DFT results

A nanosheet of ordered HfS0.5SeTe0.5 (under an in-plane biaxial strain of -0.8%) was studied in MACE-MPA-0 (machine-learned potential), where its elastic strain energy equals 1.109 meV atom⁻¹ and its mean normal membrane stress (tension positive) equals -0.543 N/m. Within GFN1-xTB (tight binding), ordered Sn0.375Ge0.375Si0.25 (P3m1) (-1% biaxial strain parallel to (11-20)) is found to have an elastic strain energy of 1.652 meV atom⁻¹ and a half-trace of the in-plane stress tensor (compression negative) of -1.002 GPa.